[evGW0@r²SCAN] Zn2GeSiN4 in I-4: calculated band-gap energy = 4.42 eV